DFT results

- one indium atom on an unsupported, defect-free monolayer of 1T-SnS<sub>2</sub>: RPBE on r2SCAN+rVV10 geometries (remark: not checked against measurements; may not be converged) trans-sheet penetration energy barrier measured from the as-landed position 3.19 eV, penetration barrier through the sheet from the most stable site 3.15 eV
- amorphous In-Ga-Zn oxide (In:Ga:Zn = 3:2:1), In atom (bonded to 4 O; to 5 O without the defect; 2.63 Å from the defect) at an O vacancy (charge 0; the missing O was bonded to 2 In, 1 Ga and 1 Zn; nearest metals Zn at 1.7 Å, Ga at 1.7 Å, In at 2.6 Å, In at 3.0 Å and In at 3.7 Å): LAK on r2SCAN geometries (remark: such values missed their lab check, which had only other elements; a learned potential made the glass) ¹¹⁵In NQCC (C_Q) -377 MHz
- neutral P atom interacting with a neutral Cd atom in vacuum, lowest electronic state found, unrestricted calculation: scalar-relativistic r2SCAN net number of unpaired spins at a separation of 0.25 Å 1, net number of unpaired spins at a separation of 0.3 Å 3, net number of unpaired spins at a separation of 0.35 Å 1, net number of unpaired spins at a separation of 0.4 Å 1, net number of unpaired spins at a separation of 0.45 Å 1, net number of unpaired spins at a separation of 0.5 Å 1
- ligand exchange [Cd(H<sub>2</sub>O)<sub>7</sub>]²⁺ + C<sub>6</sub>H<sub>4</sub>N<sub>3</sub>⁻ ⇄ [Cd(C<sub>6</sub>H<sub>4</sub>N<sub>3</sub>)(H<sub>2</sub>O)<sub>5</sub>]⁺ + 2 H<sub>2</sub>O in aqueous medium, ligand, in any protonation state: benzotriazole: ωB97M-V/C-PCM//B3LYP-D4 with no outer waters (remark: the same calculation in ωB97M-V/SMD missed its lab check) binding constant expressed as log10 K at 25 °C 10.2
- (001)-oriented monoclinic HfO<sub>2</sub> on amorphous SiO<sub>2</sub>, mean line of the regular O atoms inside the amorphous SiO2 in a stack: HSE06 ΔSCF (remark: one small model of the interface; includes this model's interface dipole) O 1s core-level shift relative to the mean binding energy inside the monoclinic HfO<sub>2</sub> 1.82 eV
- a shorted capacitor of wurtzite Al0.67Sc0.33N (0001) between NbO2-ended SrNbO3(001) electrodes, 8 cation planes thick, ordered alloy with zigzag chains of the rarer cation, cubic perovskite SrNbO3 strained to fit the film, abrupt single-domain model, polarity named as it started, planes counted from the interface that the polarization points away from: r2SCAN+rVV10 (remark: not checked against measurements; the film didn't stay uniform, so its phase and any polarization are only the starting ones) out-of-plane polar cation–anion displacement in cation layer 1 0.42 Å, out-of-plane polar cation–anion displacement in cation layer 2 0.44 Å, out-of-plane polar cation–anion displacement in cation layer 3 0.44 Å, out-of-plane polar cation–anion displacement in cation layer 4 0.43 Å, out-of-plane polar cation–anion displacement in cation layer 5 0.43 Å, out-of-plane polar cation–anion displacement in cation layer 6 0.44 Å
- amorphous SiO2 with one OH group to six Si (modelled as Si36O75H6), reaction Si-O + H2O → Si-OH + H-O of one molecule with one Si-O bond, at one 1.61 Å bond picked as typical, with the attacked Si bonded to 4 O, and the leaving O to 2 Si at an angle of 171° to the bond: PBE0-D3(BJ) on r2SCAN+rVV10 geometries (remark: the glass is a bond-switching model) calculated gamma-point energy gap of the simulation cell before exposure to the molecule 8.32 eV, calculated Γ-point band gap of the supercell in the pre-reaction complex 8.10 eV, calculated transition-state band gap at Γ 8.13 eV, calculated product-state energy gap of the cell at the Gamma point 8.21 eV
- (0001) surface of titanium carrying 0.8 I per nm² on the terrace, etch step *TiI2 + *I → TiI3(g) (the Ti is an adatom, and takes I from the terrace), cell area 1.19 nm²: transition-state theory on rev-vdW-DF2//r2SCAN+rVV10 (remark: not checked against measurements; a higher saddle may lie on the way; its electronic state is in doubt; r2SCAN+rVV10's magnetism here may be an artefact; the products lie above the transition state) base-10 logarithm of the rate constant over the barrier, in s⁻¹, at 25 °C 10.4, base-10 logarithm of the rate constant over the barrier, in s⁻¹, at 250 °C 11.3, base-10 logarithm of the rate constant over the barrier, in s⁻¹, at 600 °C 11.8
- interstitial B at the coincidence interface of Al<sub>3</sub>Sc(111) with N-terminated WC-type TaN(0001), 1 solute per 0.87 nm², 1:4 surface unit cell match, twist angle 0°, TaN strain -1.6% and -1.6%: r2SCAN (remark: not checked against measurements; an idealized interface, with no sites tried inside the TaN; the conductor would break within itself first; the fracture surfaces are metastable) interstitial-solute segregation energy to the Al<sub>3</sub>Sc fracture surface from bulk Al<sub>3</sub>Sc (negative for favorable segregation) -1.09 eV
- P42/nmc tetragonal HfO<sub>2</sub>, Sr on 9.38% of cation sites, compensating O vacancies on 4.69% of O sites, stress-free, Hf<sub>29</sub>Sr<sub>3</sub>O<sub>61</sub> SQS supercell, one configuration: PBEsol (remark: not checked against measurements; the tetragonal cell is distorted, and is tetragonal only on average) calculated energy gap (counting any defect levels) 4.17 eV
- amorphous In-Ga-Zn oxide (In:Ga:Zn = 5:1:6), O atom (bonded to 1 In and 3 Zn at 1.92 to 2.14 Å), defect-free, quenched sample 2: HSE06 on r2SCAN geometries (remark: such values missed their lab check; a learned potential made the glass) NQCC C_Q for ¹⁷O -3.45 MHz
- α-cristobalite SiO<sub>2</sub>(101) surface with 4.9 single silanol groups per nm², surface Si atom (bonded to 3 O, and to Si of the adsorbate; 1.4 Å below the adsorbate-free surface's top heavy atom) beside reacted SiCl2 (turned into Cl2HOSi (with OH from the slab, on Si)), surface coverage 0.61 nm⁻²: r2SCAN+rVV10 (remark: other products may be lower) shortest Si–O bond length 1.62 Å, longest Si–O bond length 1.63 Å, Si–Si(adsorbate) bond length 2.33 Å
- the aqueous cleavage of the Si-N bond of SiH(NH2)2-NHSiH3 (a cluster model of hydrogen-rich nitride or polysilazane) by HF, 3 further explicit waters, etchant at 1 mol/L, associative path: ωB97M-V/SMD//B3LYP-D4 (remark: this method missed its lab check) electronic energy of INT3 (adduct) relative to the separated reactants -145.5 kJ/mol, ΔE<sub>el</sub>(TS4, H transfer) vs. separated reactants -106.0 kJ/mol, E<sub>rel</sub> of intermediate 4 (adduct, electronic energy, zero at isolated reactants) -107.7 kJ/mol, electronic energy of the fifth transition state relative to the separated reactants (Si-N breaks and H transfer) -86.1 kJ/mol, electronic energy of the exit-channel complex relative to the separated-reactant asymptote -168.0 kJ/mol
- the gas-phase reaction SiHMe(OEt)2 → SiHMe(OH)(OEt) + C2H4: transition-state theory on CCSD(T)//PBE0-D3(BJ) (remark: not checked against measurements) log10 of the high-pressure-limit rate constant in s⁻¹ at 200 °C -16.3, log10 of the high-pressure-limit rate constant in s⁻¹ at 300 °C -11.1, log10 of the high-pressure-limit rate constant in s⁻¹ at 400 °C -7.4
- a single Cu adatom on Ta(110) with W in a quarter of its top layer: PBEsol (remark: the same calculation in r2SCAN+rVV10 missed its lab check on metal adatoms; the added element's arrangement is assumed) energy change on adsorbing an isolated atom on the surface (negative if bound) -4.043 eV
- gaseous antimony triiodide (SbI3), I atom (bonded to Sb; one of 3 alike), isolated, in vacuum: r2SCAN ΔSCF on r2SCAN+rVV10 geometries (remark: its lab check passed, but lacked some of these elements) I 3d5/2 ionization potential (IP, relative to vacuum, aligned to one experimental line) 626.12 eV, chemical shift ΔE<sub>b</sub> of the iodine 3d5/2 binding energy relative to iodine bonded to hydrogen in HI vapour -1.44 eV, I 3d5/2 initial-state shift vs. H-bound I in HI(g) -0.02 eV, I 3d5/2 BE shift due to final-state effects, referenced to I bound to H in HI vapor -1.42 eV
- ZrAu<sub>3</sub> in Pmmn, at the r2SCAN equilibrium geometry, lattice constants ordered a < c < b: LAK + Boltzmann transport with a constant mean free path (remark: not checked against measurements) Δρ<sub>⊥</sub>/ρ<sub>0</sub> (orbital, averaged over three axes, Bλ = 100 T·nm) 2.1 %, Δρ<sub>⊥</sub>/ρ<sub>0</sub> (orbital, averaged over three axes, Bλ = 1000 T·nm) 43 %, orbital magnetoresistance with field parallel to current (average of three axes, B times mean free path = 100 T nm) 1.3 %, orbital magnetoresistance with field parallel to current (average of three axes, B times mean free path = 1000 T nm) 19 %
- a-InGaZnO (In:Ga:Zn = 1:1:2), O atom (bonded to 1 In and 3 Zn; 3.54 Å from the defect) at an O vacancy (charge +2; the missing O was bonded to 1 In, 1 Ga and 2 Zn; nearest metals Zn at 2.4 Å, In at 2.4 Å, Zn at 2.6 Å, Ga at 2.8 Å and Ga at 3.6 Å): HSE06 on r2SCAN geometries (remark: such values missed their lab check; a learned potential made the glass; includes a lasting rearrangement of the glass) NQCC C_Q for ¹⁷O 3.46 MHz
- a free-standing (110) film of 8 cation layers cut from polar orthorhombic (Pca21) HfO2, polar axis c, with 3 HCl taken up on each face per 36 Å² cell: r2SCAN+rVV10 (remark: not checked against measurements) surface stress f<sub>xx</sub> (x along the 5.04 Å cell edge, tensile > 0) -2.74 N/m, surface stress component perpendicular to the 5.04 Å axis (positive in tension) -2.01 N/m, absolute shear surface stress along the 5.04 Å lattice vector 0.30 N/m
- Ni in Fm-3m, F bound to a monovacancy, ferromagnetic, F coordinated by 9 Ni, including the vacancy formation energy, referenced to HF with H<sub>2</sub> released: PBEsol on rescaled RPBE geometries (remark: not checked against measurements) solution energy without ZPE correction 3.47 eV, solution energy including RPBE zero-point energy 3.38 eV
- gas-phase dissociative ionization e⁻ + SiH2(OMe)2 → SiH(OMe)2⁺ + H + 2 e⁻: CCSD(T)//ωB97X-D3(BJ) (remark: not checked against measurements) 0 K thermochemical limit for the reaction 10.37 eV
- β-Si<sub>3</sub>N<sub>4</sub> in P6<sub>3</sub>/m, antisite Si on the N sublattice (SiN), at the N site with 3 Si neighbors (average distance 1.73 Å), spin moment 1 μB in the +2 charge state and 0 μB in the +1 charge state: r2SCAN (remark: one charge would lose its carrier to a band; from an extrapolated curve; such values missed their lab check) energy released on relaxing charge state +2 from the equilibrium geometry of charge state +1 to its own 0.59 eV, Huang-Rhys parameter for charge state +2, from the relaxed geometry of charge state +1 8.6
- SrNi<sub>2</sub>Ge in P6<sub>3</sub>/mmc, after r2SCAN structural relaxation: PBEsol + Boltzmann transport with a constant mean free path (remark: not checked against measurements) Δρ<sub>⊥</sub>/ρ<sub>0</sub> (orbital, averaged over three axes, Bλ = 100 T·nm) 1.4 %, Δρ<sub>⊥</sub>/ρ<sub>0</sub> (orbital, averaged over three axes, Bλ = 1000 T·nm) 22 %, orbital magnetoresistance with field parallel to current (average of three axes, B times mean free path = 100 T nm) 0.64 %, orbital magnetoresistance with field parallel to current (average of three axes, B times mean free path = 1000 T nm) 5.7 %
- gas-phase reaction CH3CHCHC(CH3)O → CH3CHCHCO + CH3: a collision-limit estimate on PBE0-D3(BJ) with Lindemann falloff (remark: not checked against measurements) upper-limit log10 k (k in s⁻¹) at 300 °C with 100 Pa of N<sub>2</sub> as bath gas -11.6